{"compound": "amorphous In-Zn mixed oxide with a molar In-to-Zn ratio of 1:5", "system": "Zn atom (with a share of the trapped electrons; neighbours O at 1.94 and 2.06 Å; nearest metal Zn at 2.43 Å; 2.04 Å from the defect) at interstitial H (charge -1; as a hydroxyl; nearest metals Zn at 2.0 Å, Zn at 2.3 Å, Zn at 2.5 Å, Zn at 2.5 Å and Zn at 2.8 Å)", "method": "HSE06 on r2SCAN geometries", "remark": "such values missed their lab check; a learned potential made the glass; it may ionize in a larger cell; metals trap two of the electrons, and in HSE06 such forms are almost never as stable as charge +1", "⁶⁷Zn quadrupolar coupling constant C_Q [MHz]": 41.5, "quadrupolar asymmetry parameter η_Q": 0.85}
{"compound": "Al3Ir", "space_group": "P6_3/mmc, No. 194", "system": "unsupported nanowire of diameter 0.82 nm with its axis along [0001], made, 27 atoms per repeat, as Al20Ir7", "method": "PBEsol on rescaled r2SCAN geometries", "remark": "not checked against measurements; partly reconstructed from the ideal cut", "energy per atom relative to the bulk crystal at 0 K (excess atoms referenced to Ir metal) [eV atom⁻¹]": 0.777, "E_excess/A_nominal at 0 K (surplus atoms vs. metallic Ir) [J/m^2]": 1.68}